At the DFT (LDA) level, CuAu-ordered Ga₂PAs shows an a of 3.891 angstrom and a lattice constant c of 5.504 angstrom.